Simulation summary

Compound & System & Method & Remark & O 1s XPS binding energy shift (initial-state approximation) referenced to the mean of all O sites in the defect-free film [eV] & O 1s binding energy shift without final-state effects, relative to the same atom in the absence of the defect [eV] \\
\hline
amorphous In-Ga-O with In:Ga = 3:1 & O atom (bonded to 3 In and 1 Ga; 3.06 Å from the defect) at an O vacancy holding one H (charge -1; as H on metal; the missing O was bonded to 1 In and 2 Ga; nearest metals Ga at 1.7 Å, Ga at 1.9 Å, In at 2.0 Å, In at 3.2 Å and Ga at 3.2 Å) & r²SCAN & not checked against measurements; a learned potential made the glass; it may ionize in a larger cell; metals trap two of the electrons, and in HSE06 such forms are almost never as stable as charge +1; without the cell's charged background, about 0.2 eV higher per unit of positive charge; with the core hole its sign may differ & 0.42 & -0.31 \\
amorphous InGaZnO4 of low density (5.53 g/cm³) & O atom (bonded to 2 In and 1 Zn; to 1 In, 1 Ga and 1 Zn without the defect; 1.57 Å from the defect) at an O vacancy (charge +2; the missing O was bonded to 3 In and 1 Ga; nearest metals In at 1.7 Å, Ga at 2.5 Å, In at 2.5 Å, In at 2.6 Å and Zn at 3.0 Å) & r²SCAN & not checked against measurements; a learned potential made the glass; includes a lasting rearrangement of the glass; without the cell's charged background, about 0.2 eV higher per unit of positive charge; with the core hole its sign may differ & -0.48 & -0.04 \\
amorphous In-Zn-O with In:Zn = 1:2 & O atom (of a hydroxyl; neighbours Zn at 1.94 Å (which has 4 O), In at 2.33 Å (4 O), In at 2.47 Å (7 O); H at 0.976 Å; 0.98 Å from the defect) at interstitial H (charge -1; as a hydroxyl; nearest metals Zn at 2.4 Å, Zn at 2.5 Å, In at 2.6 Å, In at 2.6 Å and In at 2.8 Å) & r²SCAN & not checked against measurements; a learned potential made the glass; it may ionize in a larger cell; metals trap two of the electrons, and in HSE06 such forms are almost never as stable as charge +1; includes a lasting rearrangement of the glass; without the cell's charged background, about 0.2 eV higher per unit of positive charge; with the core hole its sign may differ & 0.00 & -0.03 \\
a-Ga2O3 & O atom (bonded to 3 Ga; 2.57 Å from the defect) at interstitial H (charge -1; as H on metal; nearest metals Ga at 1.6 Å, Ga at 1.7 Å, Ga at 2.5 Å, Ga at 2.6 Å and Ga at 3.2 Å) & r²SCAN & not checked against measurements; a learned potential made the glass; usually not the lowest form at this charge; without the cell's charged background, about 0.2 eV higher per unit of positive charge; with the core hole its sign may differ & 0.09 & -0.24 \\
In-Ga-Zn oxide (amorphous, 3:1:2 metal atomic ratio) & O atom (bonded to 3 In and 1 Zn; 3.80 Å from the defect) at an O vacancy holding one H (charge +1; as H on metal; the missing O was bonded to 2 In, 1 Ga and 1 Zn; nearest metals Zn at 2.0 Å, In at 2.1 Å, Ga at 2.3 Å, In at 2.5 Å and Zn at 3.2 Å) & r²SCAN & not checked against measurements; a learned potential made the glass; without the cell's charged background, about 0.2 eV higher per unit of positive charge; with the core hole its sign may differ & 0.02 & 0.18 \\
amorphous In-Zn-O with In:Zn = 1:1 & O atom (bonded to 4 In; 3.37 Å from the defect) at interstitial H (charge -1; as H on metal; nearest metals Zn at 1.6 Å, In at 1.9 Å, Zn at 2.4 Å, Zn at 2.7 Å and In at 2.8 Å) & r²SCAN & not checked against measurements; a learned potential made the glass; usually not the lowest form at this charge; without the cell's charged background, about 0.2 eV higher per unit of positive charge; with the core hole its sign may differ & -0.34 & -0.10 \\
amorphous Ga-Zn-O with Ga:Zn = 5:1 & O atom (bonded to 2 Ga and 1 Zn; 2.78 Å from the defect) at an O vacancy holding one H (charge -1; as H on metal; the missing O was bonded to 2 Ga and 2 Zn; nearest metals Ga at 1.4 Å, Ga at 1.7 Å, Ga at 2.1 Å, Ga at 3.0 Å and Ga at 3.6 Å) & r²SCAN & not checked against measurements; a learned potential made the glass; metals trap two of the electrons, and in HSE06 such forms are almost never as stable as charge +1; without the cell's charged background, about 0.2 eV higher per unit of positive charge; with the core hole its sign may differ & -0.69 & 0.20 \\
amorphous In-Ga-O with In:Ga = 1:2 & O atom (bonded to 3 In and 1 Ga; 3.96 Å from the defect) at an O vacancy holding one H (charge -1; as H on metal; the missing O was bonded to 1 In and 3 Ga; nearest metals In at 2.0 Å, Ga at 2.1 Å, Ga at 2.2 Å, Ga at 2.4 Å and Ga at 3.2 Å) & r²SCAN & not checked against measurements; a learned potential made the glass; metals trap two of the electrons, and in HSE06 such forms are almost never as stable as charge +1; without the cell's charged background, about 0.2 eV higher per unit of positive charge; with the core hole its sign may differ & -0.02 & 0.13 \\
amorphous In-Zn-O with In:Zn = 1:3 & O atom (bonded to 2 In and 2 Zn; to 3 In and 2 Zn without the defect; 2.78 Å from the defect) at an O vacancy (charge +2; the missing O was bonded to 1 In and 3 Zn; nearest metals Zn at 2.0 Å, Zn at 2.3 Å, In at 2.6 Å, Zn at 2.7 Å and Zn at 3.3 Å) & r²SCAN & not checked against measurements; a learned potential made the glass; without the cell's charged background, about 0.2 eV higher per unit of positive charge; with the core hole its sign may differ & 0.12 & -0.03 \\
In-Ga-Zn oxide (amorphous, 3:1:1 metal atomic ratio) & O atom (bonded to 2 In, 1 Ga and 1 Zn; 3.79 Å from the defect) at an O vacancy holding one H (charge +1; as H on metal; the missing O was bonded to 3 In; nearest metals In at 2.1 Å, In at 2.1 Å, In at 2.1 Å, Ga at 3.5 Å and In at 3.8 Å) & r²SCAN & not checked against measurements; a learned potential made the glass; without the cell's charged background, about 0.2 eV higher per unit of positive charge; with the core hole its sign may differ & -0.34 & -0.37 \\
In-Ga-Zn oxide (amorphous, 2:1:2 metal atomic ratio) & O atom (bonded to 2 In, 1 Ga and 1 Zn; 3.99 Å from the defect) at interstitial H (charge -1; as H on metal; nearest metals In at 1.8 Å, Zn at 1.8 Å, In at 3.0 Å, Zn at 3.1 Å and Zn at 3.2 Å) & r²SCAN & not checked against measurements; a learned potential made the glass; usually not the lowest form at this charge; without the cell's charged background, about 0.2 eV higher per unit of positive charge; with the core hole its sign may differ & 0.39 & 0.15 \\
In-Ga-Zn oxide (amorphous, 5:1:3 metal atomic ratio) & O atom (bonded to 1 In, 1 Ga and 1 Zn; 2.84 Å from the defect) at an O vacancy holding one H (charge +1; as H on metal; the missing O was bonded to 2 In, 1 Ga and 1 Zn; nearest metals Ga at 2.0 Å, In at 2.3 Å, In at 2.5 Å, Zn at 2.5 Å and In at 3.4 Å) & r²SCAN & not checked against measurements; a learned potential made the glass; without the cell's charged background, about 0.2 eV higher per unit of positive charge; with the core hole its sign may differ & 0.15 & 0.14 \\
In-Ga-Zn oxide (amorphous, 10:1:1 metal atomic ratio) & O atom (bonded to 2 In and 1 Ga; 3.16 Å from the defect) at an O vacancy holding one H (charge -1; as H on metal; the missing O was bonded to 3 In; nearest metals Ga at 1.6 Å, In at 2.1 Å, In at 2.1 Å, In at 2.2 Å and In at 3.9 Å) & r²SCAN & not checked against measurements; a learned potential made the glass; it may ionize in a larger cell; metals trap two of the electrons, and in HSE06 such forms are almost never as stable as charge +1; without the cell's charged background, about 0.2 eV higher per unit of positive charge; with the core hole its sign may differ & 0.40 & -0.10 \\
In-Ga-Zn oxide (amorphous, 5:1:6 metal atomic ratio) & O atom (bonded to 2 In and 1 Zn; 3.26 Å from the defect) at interstitial H (charge -1; as H on metal; nearest metals Zn at 1.6 Å, In at 2.0 Å, Zn at 3.0 Å, Ga at 3.1 Å and Zn at 3.2 Å) & r²SCAN & not checked against measurements; a learned potential made the glass; usually not the lowest form at this charge; without the cell's charged background, about 0.2 eV higher per unit of positive charge; with the core hole its sign may differ & -0.58 & -0.53 \\
amorphous In-Ga-O with In:Ga = 1:1 & O atom (bonded to 3 In and 1 Ga; 2.51 Å from the defect) at an O vacancy (charge 0; the missing O was bonded to 3 In; nearest metals In at 1.7 Å, In at 1.9 Å, In at 2.6 Å, Ga at 3.4 Å and Ga at 3.5 Å) & r²SCAN & not checked against measurements; a learned potential made the glass; with the core hole its sign may differ & 0.29 & 0.35 \\
In-Ga-Zn oxide (amorphous, 1:1:4 metal atomic ratio) & O atom (bonded to 1 In and 3 Zn; 3.00 Å from the defect) at interstitial H (charge -1; as a hydroxyl; nearest metals Zn at 2.4 Å, Zn at 2.5 Å, Ga at 2.5 Å, Ga at 2.8 Å and In at 3.2 Å) & r²SCAN & not checked against measurements; a learned potential made the glass; it may ionize in a larger cell; metals trap two of the electrons, and in HSE06 such forms are almost never as stable as charge +1; includes a lasting rearrangement of the glass; without the cell's charged background, about 0.2 eV higher per unit of positive charge; with the core hole its sign may differ & -0.23 & -0.07 \\
amorphous In-Zn-O with In:Zn = 5:1 & O atom (bonded to 4 In; 3.11 Å from the defect) at an O vacancy (charge 0; the missing O was bonded to 3 In and 1 Zn; nearest metals In at 1.8 Å, Zn at 2.4 Å, In at 2.6 Å, In at 2.7 Å and In at 3.0 Å) & r²SCAN & not checked against measurements; a learned potential made the glass; it may ionize in a larger cell; with the core hole its sign may differ & 0.88 & 0.19 \\
In-Ga-Zn oxide (amorphous, 1:2:1 metal atomic ratio) & O atom (bonded to 1 In, 2 Ga and 1 Zn; 2.93 Å from the defect) at interstitial H (charge -1; as H on metal; nearest metals Ga at 1.6 Å, Zn at 2.1 Å, Ga at 2.7 Å, Ga at 3.1 Å and Ga at 3.2 Å) & r²SCAN & not checked against measurements; a learned potential made the glass; usually not the lowest form at this charge; includes a lasting rearrangement of the glass; without the cell's charged background, about 0.2 eV higher per unit of positive charge; with the core hole its sign may differ & 0.14 & 0.15 \\
In-Ga-Zn oxide (amorphous, 3:2:1 metal atomic ratio) & O atom (neighbours Ga at 1.80 Å (which has 4 O), Zn at 1.95 Å (5 O), Ga at 2.10 Å (6 O); 2.88 Å from the defect) at interstitial H (charge -1; as H on metal; nearest metals In at 1.9 Å, In at 2.0 Å, Ga at 2.8 Å, Ga at 3.0 Å and In at 3.5 Å) & r²SCAN & not checked against measurements; a learned potential made the glass; the structure isn't a minimum in HSE06; usually not the lowest form at this charge; without the cell's charged background, about 0.2 eV higher per unit of positive charge; with the core hole its sign may differ & -0.06 & 0.32 \\
In-Ga-Zn oxide (amorphous, 2:1:1 metal atomic ratio) & O atom (bonded to 3 In and 1 Zn; 2.84 Å from the defect) at an O vacancy (charge 0; the missing O was bonded to 4 In; nearest metals In at 1.7 Å, In at 1.9 Å, In at 2.4 Å, In at 2.7 Å and In at 3.6 Å) & r²SCAN & not checked against measurements; a learned potential made the glass; with the core hole its sign may differ & 0.46 & 0.20 \\
In-Ga-Zn oxide (amorphous, 1:1:2 metal atomic ratio) & O atom (bonded to 4 Zn; 3.32 Å from the defect) at an O vacancy holding one H (charge +1; as H on metal; the missing O was bonded to 1 Ga and 2 Zn; nearest metals Zn at 1.7 Å, Zn at 1.8 Å, Ga at 2.6 Å, Zn at 3.1 Å and Ga at 3.2 Å) & r²SCAN & not checked against measurements; a learned potential made the glass; without the cell's charged background, about 0.2 eV higher per unit of positive charge; with the core hole its sign may differ & 0.19 & 0.04 \\
amorphous In-Ga-Zn oxide (In:Ga:Zn = 1:4:1) & O atom (bonded to 1 In and 2 Ga; 3.02 Å from the defect) at an O vacancy holding two H (charge 0; as two H on metals; the missing O was bonded to 1 In and 2 Ga; nearest metals Ga at 2.1 Å, Ga at 2.4 Å, In at 2.5 Å, Ga at 2.9 Å and Ga at 3.3 Å) & r²SCAN & not checked against measurements; a learned potential made the glass; with the core hole its sign may differ & -0.41 & -0.13 \\
In-Ga-Zn oxide (amorphous, 1:3:6 metal atomic ratio) & O atom (bonded to 2 In, 1 Ga and 1 Zn; 2.82 Å from the defect) at interstitial H (charge -1; as a hydroxyl; nearest metals Zn at 2.4 Å, Zn at 2.7 Å, In at 2.7 Å, In at 2.7 Å and In at 2.8 Å) & r²SCAN & not checked against measurements; a learned potential made the glass; metals trap two of the electrons, and in HSE06 such forms are almost never as stable as charge +1; includes a lasting rearrangement of the glass; without the cell's charged background, about 0.2 eV higher per unit of positive charge; with the core hole its sign may differ & -0.38 & 0.14 \\
In-Ga-Zn oxide (amorphous, 2:3:1 metal atomic ratio) & O atom (bonded to 2 In and 1 Ga; to 2 In, 1 Ga and 1 Zn without the defect; 3.23 Å from the defect) at an O vacancy holding one H (charge -1; as H on metal; the missing O was bonded to 2 In, 1 Ga and 1 Zn; nearest metals In at 1.5 Å, In at 1.8 Å, In at 2.6 Å, In at 2.8 Å and Ga at 3.4 Å) & r²SCAN & not checked against measurements; a learned potential made the glass; metals trap two of the electrons, and in HSE06 such forms are almost never as stable as charge +1; without the cell's charged background, about 0.2 eV higher per unit of positive charge; with the core hole its sign may differ & -0.09 & -0.10 \\